Calculations on an O atom (bonded to 3 In and 1 Zn; 3.02 Å from the defect) at an O vacancy (charge 0; the missing O was bonded to 4 In; nearest metals In at 2.0 Å, In at 2.1 Å, In at 2.2 Å, In at 2.6 Å and Ga at 3.5 Å) in amorphous indium gallium zinc oxide with an atomic ratio of In:Ga:Zn = 3:1:2 with HSE06 on r2SCAN geometries (remark: such values missed their lab check; a learned potential made the glass; includes a lasting rearrangement of the glass; the sign means little, as η is near 1) yield a ¹⁷O quadrupole coupling constant (C_Q) of 2.70 MHz.
With HSE06 on r2SCAN geometries, we obtain for an O atom (bonded to 2 Ga and 1 Zn; 3.66 Å from the defect) at interstitial H (charge +1; as a hydroxyl; nearest metals Ga at 2.4 Å, Ga at 2.5 Å, Zn at 2.8 Å, Zn at 2.8 Å and Ga at 3.0 Å) in gallium zinc oxide (amorphous, 1 Ga per 1 Zn) (remark: such values missed their lab check; a learned potential made the glass) a ¹⁷O quadrupole coupling constant (C_Q) of 5.78 MHz.
Calculations on an O atom (bonded to 2 In and 2 Ga at 1.85 to 2.23 Å) in indium gallium oxide (amorphous, 2 In per 1 Ga) (undefected host, quenched structure no. 8) with r2SCAN meta-GGA (remark: such values missed their lab check; a learned potential made the glass) yield a ¹⁷O quadrupole coupling constant (C_Q) of 2.85 MHz and an asymmetry parameter η of the electric field gradient tensor of 0.41.
With LAK on r2SCAN geometries, we obtain for an O atom (bonded to 4 Ga; 2.48 Å from the defect) at an O vacancy (charge 0; the missing O was bonded to 3 Ga; nearest metals Ga at 1.6 Å, Ga at 1.7 Å, Ga at 1.8 Å, Ga at 3.2 Å and Ga at 3.4 Å) in a-Ga2O3 (remark: such values missed their lab check; a learned potential made the glass) a ¹⁷O quadrupole coupling constant (C_Q) of -1.76 MHz.
Calculations on an O atom (bonded to 1 Ga and 3 Zn; to 1 Ga and 2 Zn without the defect; 3.58 Å from the defect) at an O vacancy (charge +2; the missing O was bonded to 2 Ga and 1 Zn; nearest metals Ga at 2.3 Å, Zn at 2.3 Å, Ga at 2.4 Å, Ga at 3.1 Å and Ga at 3.4 Å) in gallium zinc oxide (amorphous, 2 Ga per 1 Zn) with LAK on r2SCAN geometries (remark: such values missed their lab check; a learned potential made the glass) yield a ¹⁷O quadrupole coupling constant (C_Q) of 3.24 MHz.
With r2SCAN meta-GGA, we obtain for an O atom (bonded to 2 Ga and 2 Zn; 2.71 Å from the defect) at interstitial H (charge -1; as H on metal; nearest metals Zn at 1.7 Å, Ga at 2.0 Å, Zn at 2.0 Å, Ga at 3.1 Å and Zn at 3.2 Å) in amorphous In-Ga-Zn oxide (In:Ga:Zn = 2:1:2) (remark: such values missed their lab check; a learned potential made the glass; usually not the lowest form at this charge) a ¹⁷O quadrupole coupling constant (C_Q) of 2.56 MHz and an asymmetry parameter η of the electric field gradient tensor of 0.83.
With HSE06 on r2SCAN geometries, we obtain for an O atom (bonded to 2 In and 2 Zn at 1.99 to 2.14 Å) in indium zinc oxide (amorphous, 1 In per 2 Zn) (undefected host, quenched structure no. 6) (remark: such values missed their lab check; a learned potential made the glass) a ¹⁷O quadrupole coupling constant (C_Q) of -2.68 MHz.
With r2SCAN meta-GGA, we obtain for an O atom (bonded to 3 In and 1 Ga; 3.03 Å from the defect) at an O vacancy holding two H (charge +2; as one H on metal and a hydroxyl; the missing O was bonded to 2 Ga and 1 Zn; nearest metals Ga at 1.8 Å, Zn at 1.9 Å, Ga at 2.8 Å, Ga at 3.2 Å and In at 3.5 Å) in amorphous indium gallium zinc oxide with an atomic ratio of In:Ga:Zn = 10:1:1 (remark: such values missed their lab check; a learned potential made the glass) a ¹⁷O quadrupole coupling constant (C_Q) of 3.32 MHz and an asymmetry parameter η of the electric field gradient tensor of 0.38.
Calculations on an O atom (bonded to 3 Ga at 1.82 to 1.92 Å) in indium gallium oxide (amorphous, 1 In per 5 Ga) (undefected host, quenched structure no. 6) with r2SCAN meta-GGA (remark: such values missed their lab check; a learned potential made the glass) yield a ¹⁷O quadrupole coupling constant (C_Q) of 4.06 MHz and an asymmetry parameter η of the electric field gradient tensor of 0.38.
With r2SCAN meta-GGA, we obtain for an O atom (bonded to 1 Ga and 2 Zn; 3.95 Å from the defect) at interstitial H (charge +1; as a hydroxyl; nearest metals Zn at 2.3 Å, Zn at 2.5 Å, Ga at 2.7 Å, Ga at 3.0 Å and In at 3.0 Å) in a-InGaZnO4 cooled at a rate of 270 × 10¹² K/s (remark: such values missed their lab check; a learned potential made the glass) a ¹⁷O quadrupole coupling constant (C_Q) of 3.87 MHz and an asymmetry parameter η of the electric field gradient tensor of 0.66.
Calculations on an O atom (bonded to 2 In and 1 Ga; 3.01 Å from the defect) at an O vacancy (charge 0; the missing O was bonded to 1 In and 2 Ga; nearest metals Ga at 1.5 Å, Ga at 1.7 Å, In at 2.7 Å, Ga at 3.3 Å and Zn at 3.6 Å) in amorphous In-Ga-Zn oxide (In:Ga:Zn = 3:2:1) with HSE06 on r2SCAN geometries (remark: such values missed their lab check; a learned potential made the glass) yield a ¹⁷O quadrupole coupling constant (C_Q) of 4.70 MHz.
Calculations on an O atom (bonded to 1 In and 2 Ga; 3.83 Å from the defect) at interstitial H (charge -1; as H on metal; nearest metals Ga at 1.6 Å, Ga at 2.1 Å, In at 3.1 Å, Ga at 3.3 Å and Ga at 3.4 Å) in amorphous In-Ga-Zn oxide (In:Ga:Zn = 1:4:1) with LAK on r2SCAN geometries (remark: such values missed their lab check; a learned potential made the glass; usually not the lowest form at this charge; includes a lasting rearrangement of the glass) yield a ¹⁷O quadrupole coupling constant (C_Q) of 5.74 MHz.
Calculations on an O atom (bonded to 1 In and 2 Ga at 1.83 to 2.16 Å) in amorphous In-Ga oxide (In:Ga = 1:2) (defect-free, quenched sample 8) with HSE06 on r2SCAN geometries (remark: such values missed their lab check; a learned potential made the glass) yield a ¹⁷O quadrupole coupling constant (C_Q) of 5.25 MHz.
Calculations on an O atom (bonded to 4 Zn at 1.93 to 2.06 Å) in amorphous In-Ga-Zn oxide (In:Ga:Zn = 1:3:6) (defect-free, quenched sample 8) with r2SCAN meta-GGA (remark: such values missed their lab check; a learned potential made the glass) yield a ¹⁷O quadrupole coupling constant (C_Q) of 1.93 MHz and an asymmetry parameter η of the electric field gradient tensor of 0.36.
With HSE06 on r2SCAN geometries, we obtain for an O atom (bonded to 3 Ga at 1.80 to 2.18 Å) in gallium zinc oxide (amorphous, 5 Ga per 1 Zn) (undefected host, quenched structure no. 5) (remark: such values missed their lab check; a learned potential made the glass; the sign means little, as η is near 1) a ¹⁷O quadrupole coupling constant (C_Q) of 5.18 MHz.
With r2SCAN meta-GGA, we obtain for an O atom (bonded to 1 In and 2 Zn at 1.91 to 2.05 Å) in indium zinc oxide (amorphous, 1 In per 3 Zn) (undefected host, quenched structure no. 6) (remark: such values missed their lab check; a learned potential made the glass) a ¹⁷O quadrupole coupling constant (C_Q) of 4.07 MHz and an asymmetry parameter η of the electric field gradient tensor of 0.72.
Calculations on an O atom (bonded to 4 In at 2.12 to 2.37 Å) in indium gallium oxide (amorphous, 1 In per 1 Ga) (undefected host, quenched structure no. 8) with r2SCAN meta-GGA (remark: such values missed their lab check; a learned potential made the glass) yield a ¹⁷O quadrupole coupling constant (C_Q) of 2.58 MHz and an asymmetry parameter η of the electric field gradient tensor of 0.63.
With LAK on r2SCAN geometries, we obtain for an O atom (of a hydroxyl; neighbours Zn at 1.91 Å (which has 4 O), In at 2.29 Å (6 O); H at 0.974 Å; 0.97 Å from the defect) at an O vacancy holding two H (charge +2; as one H on metal and a hydroxyl; the missing O was bonded to 4 In; nearest metals In at 2.1 Å, In at 2.3 Å, In at 2.3 Å, In at 2.7 Å and Zn at 3.7 Å) in indium zinc oxide (amorphous, 2 In per 1 Zn) (remark: such values missed their lab check; a learned potential made the glass; the sign means little, as η is near 1) a ¹⁷O quadrupole coupling constant (C_Q) of -5.65 MHz and an asymmetry parameter η of the electric field gradient tensor of 0.92.
With LAK on r2SCAN geometries, we obtain for an O atom (bonded to 3 In and 1 Zn; 3.34 Å from the defect) at interstitial H (charge +1; as a hydroxyl; nearest metals In at 2.4 Å, In at 2.6 Å, In at 2.7 Å, Ga at 2.8 Å and Ga at 2.8 Å) in amorphous indium gallium zinc oxide with an atomic ratio of In:Ga:Zn = 4:1:1 (remark: such values missed their lab check; a learned potential made the glass; includes a lasting rearrangement of the glass) a ¹⁷O quadrupole coupling constant (C_Q) of 1.23 MHz.
Calculations on an O atom (bonded to 2 Ga and 1 Zn at 1.85 to 1.89 Å) in amorphous In-Ga-Zn oxide (In:Ga:Zn = 1:1:2) (defect-free, quenched sample 8) with r2SCAN meta-GGA (remark: such values missed their lab check; a learned potential made the glass) yield a ¹⁷O quadrupole coupling constant (C_Q) of 5.38 MHz and an asymmetry parameter η of the electric field gradient tensor of 0.52.
With HSE06 on r2SCAN geometries, we obtain for an O atom (bonded to 1 Ga and 2 Zn; 1.83 Å from the defect) at interstitial H (charge +1; as a hydroxyl; nearest metals Zn at 2.3 Å, Zn at 2.5 Å, Zn at 2.5 Å, Zn at 2.6 Å and Ga at 2.8 Å) in amorphous In-Ga-Zn oxide (In:Ga:Zn = 2:1:3) (remark: such values missed their lab check; a learned potential made the glass) a ¹⁷O quadrupole coupling constant (C_Q) of 4.76 MHz.
Calculations on an O atom (neighbours Ga at 1.85 Å (which has 4 O), Ga at 1.87 Å (4 O), Zn at 1.92 Å (3 O); 2.66 Å from the defect) at an O vacancy holding one H (charge +1; as H on metal; the missing O was bonded to 2 In, 1 Ga and 1 Zn; nearest metals Zn at 2.0 Å, In at 2.2 Å, In at 2.3 Å, Ga at 2.5 Å and In at 3.3 Å) in amorphous In-Ga-Zn oxide (In:Ga:Zn = 1:2:1) with LAK on r2SCAN geometries (remark: such values missed their lab check; a learned potential made the glass) yield a ¹⁷O quadrupole coupling constant (C_Q) of 4.21 MHz and an asymmetry parameter η of the electric field gradient tensor of 0.83.
Calculations on an O atom (bonded to 3 In and 1 Zn at 1.98 to 2.25 Å) in indium zinc oxide (amorphous, 5 In per 1 Zn) (undefected host, quenched structure no. 7) with HSE06 on r2SCAN geometries (remark: such values missed their lab check; a learned potential made the glass) yield a ¹⁷O quadrupole coupling constant (C_Q) of 1.84 MHz.
With r2SCAN meta-GGA, we obtain for an O atom (bonded to 2 In and 1 Ga at 1.82 to 2.23 Å) in indium gallium oxide (amorphous, 3 In per 1 Ga) (undefected host, quenched structure no. 8) (remark: such values missed their lab check; a learned potential made the glass) a ¹⁷O quadrupole coupling constant (C_Q) of 5.31 MHz and an asymmetry parameter η of the electric field gradient tensor of 0.43.
Calculations on an O atom (bonded to 2 In and 2 Zn; to 2 In and 1 Zn without the defect; 2.75 Å from the defect) at an O vacancy holding one H (charge -1; as H on metal; the missing O was bonded to 2 In and 2 Zn; nearest metals Zn at 2.0 Å, In at 2.0 Å, Zn at 2.2 Å, In at 2.4 Å and Zn at 3.1 Å) in amorphous indium gallium zinc oxide with an atomic ratio of In:Ga:Zn = 5:1:6 with HSE06 on r2SCAN geometries (remark: such values missed their lab check; a learned potential made the glass; it may ionize in a larger cell; metals trap two of the electrons, and in HSE06 such forms are almost never as stable as charge +1) yield a ¹⁷O quadrupole coupling constant (C_Q) of 3.54 MHz.
With HSE06 on r2SCAN geometries, we obtain for an O atom (bonded to 1 In and 3 Zn at 1.92 to 2.22 Å) in indium zinc oxide (amorphous, 1 In per 1 Zn) (undefected host, quenched structure no. 7) (remark: such values missed their lab check; a learned potential made the glass) a ¹⁷O quadrupole coupling constant (C_Q) of -3.64 MHz.
With r2SCAN meta-GGA, we obtain for an O atom (bonded to 3 Ga; 3.63 Å from the defect) at interstitial H (charge -1; as a hydroxyl; nearest metals Ga at 2.4 Å, Zn at 2.5 Å, In at 2.6 Å, Zn at 2.8 Å and Zn at 2.8 Å) in amorphous In-Ga-Zn oxide (In:Ga:Zn = 1:3:2) (remark: such values missed their lab check; a learned potential made the glass; metals trap two of the electrons, and in HSE06 such forms are almost never as stable as charge +1) a ¹⁷O quadrupole coupling constant (C_Q) of 4.57 MHz and an asymmetry parameter η of the electric field gradient tensor of 0.85.
With HSE06 on r2SCAN geometries, we obtain for an O atom (bonded to 1 In and 2 Ga; 2.42 Å from the defect) at interstitial H (charge +1; as a hydroxyl; nearest metals Ga at 2.4 Å, Ga at 2.5 Å, Ga at 2.6 Å, In at 2.8 Å and Zn at 2.8 Å) in amorphous indium gallium zinc oxide with an atomic ratio of In:Ga:Zn = 2:3:1 (remark: such values missed their lab check; a learned potential made the glass) a ¹⁷O quadrupole coupling constant (C_Q) of 5.04 MHz.
Calculations on an O atom (bonded to 3 In and 1 Zn; 3.51 Å from the defect) at interstitial H (charge -1; as a hydroxyl; nearest metals Ga at 2.4 Å, In at 2.5 Å, In at 2.6 Å, Ga at 2.9 Å and In at 3.1 Å) in amorphous In-Ga-Zn oxide (In:Ga:Zn = 3:1:1) with r2SCAN meta-GGA (remark: such values missed their lab check; a learned potential made the glass; it may ionize in a larger cell; metals trap two of the electrons, and in HSE06 such forms are almost never as stable as charge +1; includes a lasting rearrangement of the glass) yield a ¹⁷O quadrupole coupling constant (C_Q) of 2.89 MHz and an asymmetry parameter η of the electric field gradient tensor of 0.46.
With HSE06 on r2SCAN geometries, we obtain for an O atom (bonded to 4 Zn; 3.92 Å from the defect) at interstitial H (charge -1; as a hydroxyl; nearest metals Zn at 2.5 Å, Zn at 2.5 Å, Zn at 3.3 Å, Zn at 3.4 Å and Zn at 3.6 Å) in gallium zinc oxide (amorphous, 1 Ga per 5 Zn) (remark: such values missed their lab check; a learned potential made the glass; it may ionize in a larger cell; metals trap two of the electrons, and in HSE06 such forms are almost never as stable as charge +1) a ¹⁷O quadrupole coupling constant (C_Q) of 1.83 MHz.